Calculated properties

## quartz (silica) in #154, complex of As incorporated on the Si sublattice and Hf incorporated on the Si sublattice, defect charge 0, electron spin 1/2, point symmetry ~C1
r2SCAN on HSE06 geometries results
remark: this charge is never the stable one
integrated spin density summed over all As sites: 0.42 electrons
integrated spin density summed over all Hf sites: 0.00 electrons
integrated spin density summed over all O sites: 0.56 electrons
integrated spin density summed over all Si sites: 0.02 electrons

## amorphous In-Ga-Zn oxide (In:Ga:Zn = 1:2:1), O atom (neighbours Ga at 1.80 Å (which has 4 O), Ga at 1.85 Å (4 O), Zn at 2.11 Å (4 O); 2.68 Å from the defect) at an O vacancy holding one H (charge -1; as H on metal; the missing O was bonded to 2 Ga and 1 Zn; nearest metals Ga at 1.4 Å, Ga at 2.1 Å, Zn at 2.6 Å, Ga at 2.9 Å and Ga at 3.1 Å)
HSE06 ΔSCF on r2SCAN geometries results
remark: not checked against measurements; a learned potential made the glass; it may ionize in a larger cell; metals trap two of the electrons, and in HSE06 such forms are almost never as stable as charge +1; without the cell's charged background, about 0.2 eV higher per unit of positive charge
EB(O 1s) − ⟨EB(O 1s, defect-free film)⟩: -0.37 eV

## a-Si:H with C_H = 10 at.% (simulation cell: H12Si108), reaction Si-Si + HBr → Si-Br + H-Si of one molecule with one Si-Si bond, at one 2.43 Å bond picked for a low product, with the attacked Si bonded to 4 Si, and the leaving Si to 4 Si at angles of 62°, 91° and 119° to the bond
PBE0-D3(BJ) on r2SCAN+rVV10 geometries results
remark: a learned potential made the glass; the molecule falls apart with no barrier
theoretical zone-centre energy gap of the cell at the product geometry: 2.25 eV

## scission of surface-bound RhCl(CO)2 into surface-bound RhCl(CO) and CO on Rh(211) predosed with Cl to 5.6 atoms/nm², periodic surface cell of 1.07 square nanometres
harmonic transition-state theory on RPBE//rev-vdW-DF2 results
remark: the layer rearranges into a higher form than its reference, and a lower one may exist; may be too fast, as any rise to the separated fragments isn't counted
log10 of the forward rate constant in s⁻¹ at 200 °C: 6.5
log10 of the forward rate constant in s⁻¹ at 300 °C: 7.6
log10 of the forward rate constant in s⁻¹ at 400 °C: 8.3

## orthorhombic IrSi (iridium monosilicide) in #62, isostructural with MnP, axes chosen so that b < a < c, pulled parallel to [010], only the axial stress nonzero
r2SCAN results
remark: past the first instability in r2SCAN
true stress σ at a tensile strain of 30%: 22.0 GPa

## amorphous In-Ga-O with In:Ga = 1:2, O atom (bonded to 2 In and 1 Ga; to 1 In and 2 Ga without the defect; 1.91 Å from the defect) at an O vacancy (charge +2; the missing O was bonded to 2 In and 2 Ga; nearest metals In at 2.0 Å, Ga at 2.3 Å, Ga at 2.4 Å, In at 2.5 Å and In at 3.5 Å)
r2SCAN results
remark: not checked against measurements; a learned potential made the glass; without the cell's charged background, about 0.2 eV higher per unit of positive charge; with the core hole its sign may differ
initial-state O 1s core-level binding energy shift relative to the O average in the defect-free film: -0.31 eV
O 1s BE shift (initial state only, same atom, defective minus pristine): 0.18 eV

## 4H-SiC in P63mc, Al on Si's site next to B on Si's site, 4H polytype, charge -1, spin 1/2, on the hexagonal site of Si and the quasi-cubic site of Si, about Cs symmetry, nucleus: B with 3 C at 1.60 to 1.66 Å, part of the defect, 2.5 Å from the atom with the most spin
PBEsol on HSE06 geometries results
isotropic component of the boron-11 hyperfine interaction: 3.80 MHz
¹¹B anisotropic hyperfine constant b (A∥ = a + 2b): 0.63 MHz
¹¹B nuclear quadrupole coupling eQV_zz/h: 3.45 MHz
Voronoi spin population of the atom: 0.011 electrons

## hydroxylated m-HfO2(-111) surface (OH coverage: 2.3 nm⁻² terminal, 2.3 nm⁻² bridging), band of the symmetric Mo-O stretch of O bonded to Hf and Mo (one mode per cell) at the reacting site after the step O-MoO2Cl* + H2O → O-MoO2(OH)* + HCl (earlier: MoO2Cl2 binds at O-H and loses Cl as HCl), slab model with a cell area of 1.3 nm²
rev-vdW-DF2 results
remark: such values missed their lab check in r2SCAN+rVV10; the product may have lower forms
ν̃_harm: 854 cm-1

## amorphous In-Zn-O with In:Zn = 1:2, O atom (bonded to 4 Zn at 1.93 to 2.03 Å), quenched, defect-free, sample ID 7
r2SCAN results
remark: such values missed their lab check; a learned potential made the glass
C_Q (e²qQ/h) of ¹⁷O: -2.68 MHz
electric field gradient asymmetry parameter: 0.43

## amorphous In-Ga-O with In:Ga = 1:5, O atom (bonded to 1 In and 2 Ga; 3.34 Å from the defect) at an O vacancy (charge +2; the missing O was bonded to 3 Ga; nearest metals Ga at 1.9 Å, Ga at 2.2 Å, Ga at 2.8 Å, Ga at 3.0 Å and Ga at 3.3 Å)
LAK on r2SCAN geometries results
remark: such values missed their lab check; a learned potential made the glass; includes a lasting rearrangement of the glass; the sign means little, as η is near 1
C_Q (e²qQ/h) of ¹⁷O: -3.71 MHz

## non-crystalline In–Ga–Zn oxide with [In]:[Ga]:[Zn] = 3:1:1, In atom (bonded to 5 O at 2.12 to 2.22 Å), quenched, defect-free, sample ID 5
HSE06 on r2SCAN geometries results
remark: such values missed their lab check, which had only other elements; a learned potential made the glass
C_Q(¹¹⁵In): -209 MHz

## beta-Si3N4 in P63/m, O on N's site next to interstitial H, on the N site with 3 Si neighbours at a mean 1.74 Å, net spin 1 μB at charge -1 and 0 μB at charge -2, in a metastable form at charge -1
r2SCAN + one-dimensional multiphonon theory with HSE06 coupling results
remark: one charge is never the lowest (negative U); it has rearranged away from the named sites; the pair isn't bound at some charges; one vibration describes it poorly; other routes probably dominate; depends on where the coupling is taken; such values missed their lab check badly, and real capture can be far faster
σp (direct multiphonon, 300 K, q = -2): 1.3e-19 cm²

## InAlP2 (P-4m2) with Mg on 6.25% of the Al sites (6.8×10²⁰ cm⁻³), ordered alloy, periodic array of neutral dopants, at the undoped r2SCAN lattice, no spin-orbit coupling
TASK on r2SCAN geometries results
remark: not checked against measurements
hole–dopant coupling strength (RMS matrix element × cell volume, Δk = 0.55 Å⁻¹, 0.19 eV from the VBM): 39 eV Å³

## hydroxylated α-Al2O3(0001), with 15.3 bridging OH per nm², reaction O-Ta(NMe2)4* + H2O → O-Ta(NMe2)3(OH)* + HNMe2 (co-reactant's ligand exchange; following O-H* + Ta(NMe2)5 → O-Ta(NMe2)4* + HNMe2; the grafted Ta is bonded to one O of the surface), 1.37 nm² cell
rev-vdW-DF2//r2SCAN+rVV10 results
remark: not checked against measurements
adsorption energy E_ads of the reactant (negative = exothermic): -0.62 eV
reaction energy after byproduct desorption, relative to the separated reactants: -0.80 eV
energy change on going from infinitely separated reactants to surface-bound products, before any desorb: -1.18 eV
gaseous product desorption energy: 0.38 eV

## C at the Σ = 9 (114)[1-10] symmetric tilt grain boundary in fcc Ir, solute coverage of 0.8 nm⁻²
RPBE results
remark: the same calculation in r2SCAN missed its lab check; a lower structure may exist
lowest segregation energy E_seg,min with respect to the most stable solute site in bulk Ir (negative if bound): -1.55 eV

## (001)-oriented polar orthorhombic Hf0.5Zr0.5O2 (space group Pca2_1) between short-circuited (110)-oriented molybdenum electrodes, 8 cation planes thick, ordered alloy, bcc Mo strained to fit the film, abrupt single-domain model, polarization counted from cubic fluorite, with V in place of all the outermost cations and 1/2 O added for each outermost cation at its top interface, polarized away from the top interface, planes counted from the interface that the polarization points away from
r2SCAN+rVV10 results
remark: not checked against measurements
average cation Bader charge in cation layer 7: 2.66 e
average cation Bader charge in cation layer 8: 2.29 e

## magnesium-doped SiGe (F-43m) with a dopant concentration of 3.7×10²⁰ atoms/cm³ (1.56% of the silicon replaced), non-SOC calculation, ordered alloy host at its undoped r2SCAN lattice constants, periodic neutral impurity array
TASK on r2SCAN geometries results
remark: not checked against measurements; its carriers are neither clearly free nor bound
conduction valley offset ΔEL from the band edge (undoped host): 0.541 eV
change from undoped to doped in the band-edge-referenced energy of the L conduction valley: -0.009 eV

## breakdown of Ru(CH2CHCHCH2)(CO)3 already adsorbed on ruthenium (0001) into Ru(CH2CHCHCH2)(CO)2* and CO*
optB88-vdW//rev-vdW-DF2 results
remark: the same calculation in rev-vdW-DF2 missed its lab check; a ligand is bound by another atom than usual
ETS − EIS, with the adsorbed reactant as initial state: 0.70 eV

## amorphous InGaZnO4, In atom (with a share of the trapped electrons; neighbours O at 2.10, 2.12, 2.18 and 2.34 Å; nearest metal In at 2.93 Å; 1.58 Å from the defect) at an O vacancy with one H 4.2 Å away (charge -1; as H on metal; the missing O was bonded to 2 In, 1 Ga and 1 Zn; the metals nearest to the vacant site are In at 1.6 Å, In at 2.0 Å, Zn at 2.2 Å, Ga at 3.3 Å and Ga at 3.4 Å)
r2SCAN results
remark: a learned potential made the glass; metals trap two of the electrons, and in HSE06 such forms are almost never as stable as charge +1
Δns in the atomic sphere relative to the same atom without the defect: 0.07

## the gas-phase dissociative ionization e⁻ + BMe2(tBu) → BMe(tBu) + CH3⁺ + 2 e⁻
PBE0-D3(BJ)//ωB97X-D3(BJ) results
remark: not checked against measurements
reaction threshold energy from thermochemistry at 0 K: 14.27 eV

## cubic Ni3Al (trinickel aluminide) in #221, L12-ordered, fully relaxed [110] tensile test
RPBE results
remark: the same calculation in PBEsol missed its lab check
theoretical tensile strength, taken at the first true-stress peak: 9.12 GPa

## the reaction Cu(Me-amd)* → Cu* + Me-amd* on Al-terminated θ-CuAl2(001) precovered with 15.7 Al per nm², 1.46 nm² cell, Me-amd: N,N'-dimethylacetamidinate
harmonic transition-state theory on RPBE//rev-vdW-DF2 results
remark: may be too fast, as any rise to the separated fragments isn't counted
log10 of the reactive sticking coefficient at 300 °C: 0.0

## TaN in Fm-3m, free-standing 0.38 nm thick (111) film, 3 atomic layers, both faces Ta-terminated, 300 K, current along [1-21]
PBEsol on rescaled r2SCAN geometries results
remark: not checked against measurements
width-normalised Sharvin conductance GSh/W: 5.36 G₀/nm
ballistic conductance per unit cross-sectional area: 1.10 ×10¹⁵ S/m²
specific ballistic conductance (G/A) divided by its bulk value: 0.654
electrical conductivity normalized to the bulk value for the same constant relaxation time: 0.410

## gaseous AlMe2(NiPr2), name: (diisopropylamido)dimethylaluminium
G0W0@ωB97X-D3(BJ)//ωB97X-D3(BJ) results
remark: not checked against measurements
vertical ionization energy from occupied level 20 (counted from the HOMO, degenerate levels as one): 24.8 eV
vertical ionization energy from occupied level 21 (counted from the HOMO, degenerate levels as one): 27.3 eV

## non-crystalline In–Ga–Zn oxide with [In]:[Ga]:[Zn] = 3:2:1, O atom (bonded to 2 In and 1 Zn; to 2 In, 1 Ga and 1 Zn without the defect; 3.72 Å from the defect) at an O vacancy (charge +2; the missing O was bonded to 2 In, 1 Ga and 1 Zn; nearest metals Ga at 2.0 Å, In at 2.1 Å, Zn at 2.2 Å, In at 2.2 Å and In at 3.4 Å)
r2SCAN results
remark: such values missed their lab check; a learned potential made the glass
C_Q (e²qQ/h) of ¹⁷O: 3.29 MHz
electric field gradient asymmetry parameter: 0.52

## an O vacancy with added H near the interface of amorphous HfO2 on amorphous SiO2 (model 2), 0.3 Å into the amorphous HfO2 from interface 1
HSE06 results
remark: one site in one model; the passivant doesn't stay bonded at the defect
total spin magnetisation in charge state +3: 0.00 μ_B
nearest-neighbour distance of the H atom (H–O), q = +3: 0.979 Å
partial charge of the hydrogen atom from intrinsic atomic orbitals, charge state +3: 0.39 e

## clean Mo(100) + 1.3 Cl/nm², recoil ejection of MoCl from the surface, kick along the outward normal to the group MoCl as a whole with ligands that it shared with its neighbours, which has 9 Mo-Mo and 1 Cl-Mo bonds to the surface and whose Mo lies 2.11 Å below the highest atom, 0.79 nm² cell at 0 K
RPBE on r2SCAN geometries results
remark: the same calculation in r2SCAN missed its lab check on differences between elements' cohesive energies
energy to remove a neutral MoCl fragment to infinity without any relaxation: 6.95 eV

## bare W(110), W atom (in F4W; bonded to 4 F, and to W of the surface) of the adsorbed product of the step WF5* → WF4* + F* (earlier: WF6 dissociates at its bond to F), coverage 0.88 per nm²
RPBE ΔSCF on r2SCAN+rVV10 geometries results
remark: its lab check passed, but had no case like this; the product may have lower forms; less sure for a transition metal in a compound
EB(W 4f7/2) (EF = 0, calibrated to one experimental line): 32.82 eV
XPS chemical shift of W 4f7/2 from the substrate component: 1.43 eV

## SiCl4 adsorbed on Ni-terminated δ-Ni2Si(100) (axes b < a < c) precovered with 13.4 Si per nm², periodic surface cell of 1.05 square nanometres
optB88-vdW//rev-vdW-DF2 results
remark: the same calculation in rev-vdW-DF2 missed its lab check on clean surfaces; it binds differently on the clean surface
change in adsorbate binding energy from the clean surface (positive = weakened, negative = strengthened): 0.43 eV

## hydrolytic cleavage of the silicon–carbon bond of the low-k organosilicate model compound Si(OH)3-CH3 by H3O⁺ in aqueous acid, 1 further explicit water, etchant at 1 mol/L, dissociative path
ωB97M-V/SMD//B3LYP-D4 results
remark: this method missed its lab check; with so few waters the barrier may be far off
maximum Gibbs energy rise from the reactants or any minimum to a later transition state at 25 °C: 159.4 kJ mol⁻¹
base-10 logarithm of the per-bond Eyring rate in s⁻¹ at 25 °C and an etchant concentration of 1 mol L⁻¹: -15.1
base-10 logarithm of the second-order rate constant per bond in L/(mol·s) from the Eyring equation at 25 °C and infinite dilution: -15.1

## bare TiN(100), surface Ti atom (bonded to 5 N, and to S of the adsorbate; level with the adsorbate-free surface's top heavy atom) beside reacted SOCl2 (split into OS (on Ti) and 2 × Cl (on Ti)), coverage 0.86 per nm²
r2SCAN ΔSCF on r2SCAN+rVV10 geometries results
remark: its lab check passed, but had no case like this; its calibration, in a metal, may not carry over; other products may be lower
EB(Ti 2p3/2) (EF = 0, calibrated to one experimental line): 455.03 eV

## gas-phase dissociation LaCl2(NEt2) → LaCl2 + NEt2
B2GP-PLYP-D3(BJ)//ωB97X-D3(BJ) results
remark: not checked against measurements
bond dissociation energy at 0 K: 3.77 eV